Computed values

| Formula | Symmetry | System | Method | Remark | Result |
|---|---|---|---|---|---|
| ZnSiS3 | - | sheet, on the lattice of CdSiS3 | PBE | - | calculated electronic band gap 0.00 eV |
| CoPd3Ni2 | No. 38 | +3% biaxial strain in the (001) plane | MACE-MPA-0 (machine-learned potential) | - | cell volume per atom 13.9 Å³ per atom |
| SrLi2Si2 | No. 139 | - | PET-OMat-S (machine-learned potential) | - | lowest Γ-point phonon frequency excluding acoustic modes (imaginary reported as negative) 126.3 cm^-1 |
| AgInFe2Te4 | I-42m | +0.75% biaxial strain in the (001) plane | PBEsol | - | density of states within about 0.2 eV of the Fermi energy 0.886 states/eV per atom; largest atomic spin magnetic moment 2.812 μ_B; strain-induced change in total energy 0.394 meV/atom; average of the two in-plane principal stresses (tension taken as positive) 0.324 GPa |
| Rb2MnHgF6 | No. 139 | - | PBE+U | - | unit cell dimension a 6.313 Å; c-axis lattice parameter 8.912 Å |
| GeSb2Se4 | I-4m2 | - | SevenNet-l3i5 (machine-learned potential) | without LO-TO splitting | highest-frequency Γ mode without LO–TO splitting 144 cm^-1 |
| GaAl2P2As | Cm | +1% biaxial strain in the (001) plane | GFN1-xTB (tight binding) | - | strain-induced change in total energy 2.061 meV/atom; average of the two in-plane principal stresses (tension taken as positive) 1.464 GPa |
| Zn2STe | P3m1 | -2.25% biaxial strain in the (11-20) plane, other dimensions held | PBEsol | doubtful: the gap is so narrow that the bands may be inverted | electron effective mass 0.14 m_0 |
| Sc2AlGaO6 | No. 146 | +1.2% biaxial strain in the (0001) plane | PBE | - | cell volume per atom 10.7 Å³ per atom |
| Zn2Sn3O8 | No. 12 | - | PBEsol | - | cell volume per atom 12.4 Å³ per atom |
| Ga3AlSb3As | No. 38 | +1.2% biaxial strain in the (001) plane | PBE | - | unit cell dimension a 4.363 Å; b-axis length 8.743 Å; c-axis lattice parameter 12.05 Å; density 4.886 g/cc; average nearest-neighbor distance 2.608 Å; shortest Sb–neighbor distance in the first coordination shell 2.652 Å |
| W3MoSe2Te6 | No. 6 | +0.5% biaxial strain in the (001) plane | PBE+D3(BJ) | - | density of states within about 0.4 eV of the Fermi energy 0.298 states/eV per atom; strain-induced change in total energy 0.561 meV/atom; average of the two in-plane principal stresses (tension taken as positive) 0.762 GPa |